Sr-Pd-Ag-In compound Sr<sub>2</sub>PdAg<sub>3</sub>In<sub>4</sub> (space group P-4m2) / r2SCAN / plasma frequency: 5.14 eV / rms Fermi velocity: 7.05 ×10⁵ m/s / resistivity times mean free path: 14.2 ×10⁻¹⁶ Ω m² / lowest plasma frequency: 3.65 eV / highest plasma frequency: 5.74 eV / resistivity times mean free path along best axis: 11.4 ×10⁻¹⁶ Ω m²
iron cobalt silicide FeCo<sub>6</sub>Si<sub>3</sub> (space group P2<sub>1</sub>/m) / r2SCAN / plasma frequency: 3.87 eV / rms Fermi velocity: 5.34 ×10⁵ m/s / resistivity times mean free path: 20.2 ×10⁻¹⁶ Ω m² / lowest plasma frequency: 3.29 eV / highest plasma frequency: 4.36 eV / resistivity times mean free path along best axis: 16.0 ×10⁻¹⁶ Ω m²
Fe-Rh-Al compound Fe<sub>2</sub>RhAl<sub>3</sub> (space group P4/mmm) / r2SCAN / plasma frequency: 3.19 eV / rms Fermi velocity: 3.56 ×10⁵ m/s / resistivity times mean free path: 18.1 ×10⁻¹⁶ Ω m² / lowest plasma frequency: 2.34 eV / highest plasma frequency: 3.54 eV / resistivity times mean free path along best axis: 14.9 ×10⁻¹⁶ Ω m²
Ba-Ag-Zn compound Ba<sub>2</sub>AgZn<sub>2</sub> (space group C2/m) / r2SCAN / plasma frequency: 2.61 eV / rms Fermi velocity: 3.22 ×10⁵ m/s / resistivity times mean free path: 25.3 ×10⁻¹⁶ Ω m² / lowest plasma frequency: 2.14 eV / highest plasma frequency: 2.92 eV / resistivity times mean free path along best axis: 21.7 ×10⁻¹⁶ Ω m²
La2IrAgIn (space group P21/m) / r2SCAN / plasma frequency: 2.55 eV / rms Fermi velocity: 3.12 ×10⁵ m/s / resistivity times mean free path: 25.8 ×10⁻¹⁶ Ω m² / lowest plasma frequency: 1.99 eV / highest plasma frequency: 3.22 eV / resistivity times mean free path along best axis: 17.9 ×10⁻¹⁶ Ω m²
Zr-Bi compound ZrBi<sub>2</sub> (space group Pnnm) / r2SCAN+rVV10 / plasma frequency: 1.53 eV / rms Fermi velocity: 3.44 ×10⁵ m/s / resistivity times mean free path: 79.9 ×10⁻¹⁶ Ω m² / lowest plasma frequency: 1.22 eV / highest plasma frequency: 1.81 eV / resistivity times mean free path along best axis: 60.6 ×10⁻¹⁶ Ω m²
hafnium tin boride Hf<sub>2</sub>SnB (space group R-3m) / r2SCAN / plasma frequency: 4.26 eV / rms Fermi velocity: 7.45 ×10⁵ m/s / resistivity times mean free path: 20.6 ×10⁻¹⁶ Ω m² / lowest plasma frequency: 2.28 eV / highest plasma frequency: 4.97 eV / resistivity times mean free path along best axis: 15.5 ×10⁻¹⁶ Ω m²
Sr-La compound Sr<sub>7</sub>La (space group Fm-3m) / r2SCAN / plasma frequency: 2.05 eV / rms Fermi velocity: 3.30 ×10⁵ m/s / resistivity times mean free path: 40.2 ×10⁻¹⁶ Ω m² / spin polarisation of current: -47 %
Mo-Rh-Pt compound MoRh<sub>5</sub>Pt<sub>2</sub> (space group Pbam) / r2SCAN / plasma frequency: 4.38 eV / rms Fermi velocity: 3.13 ×10⁵ m/s / resistivity times mean free path: 9.07 ×10⁻¹⁶ Ω m² / lowest plasma frequency: 3.89 eV / highest plasma frequency: 4.93 eV / resistivity times mean free path along best axis: 7.39 ×10⁻¹⁶ Ω m²
Zr-V-Fe compound ZrVFe (space group Amm2) / r2SCAN / plasma frequency: 1.72 eV / rms Fermi velocity: 1.70 ×10⁵ m/s / resistivity times mean free path: 30.2 ×10⁻¹⁶ Ω m² / lowest plasma frequency: 0.65 eV / highest plasma frequency: 2.25 eV / resistivity times mean free path along best axis: 18.9 ×10⁻¹⁶ Ω m²
barium zinc silicide Ba<sub>3</sub>Zn<sub>3</sub>Si<sub>2</sub> (space group Cmcm) / r2SCAN / plasma frequency: 1.83 eV / rms Fermi velocity: 2.63 ×10⁵ m/s / resistivity times mean free path: 41.7 ×10⁻¹⁶ Ω m² / lowest plasma frequency: 1.36 eV / highest plasma frequency: 2.11 eV / resistivity times mean free path along best axis: 30.9 ×10⁻¹⁶ Ω m²
nickel platinum silicide Ni<sub>12</sub>Pt<sub>2</sub>Si<sub>7</sub> (space group P-6) / r2SCAN / plasma frequency: 4.17 eV / rms Fermi velocity: 4.46 ×10⁵ m/s / resistivity times mean free path: 13.4 ×10⁻¹⁶ Ω m² / lowest plasma frequency: 3.79 eV / highest plasma frequency: 4.84 eV / resistivity times mean free path along best axis: 8.62 ×10⁻¹⁶ Ω m²